Calculated properties

r²SCAN run on defect chalcopyrite In2ZnTe4(1 1 0) slab (remark: may be polar) finished: surface energy per unit area = 0.42 J m⁻²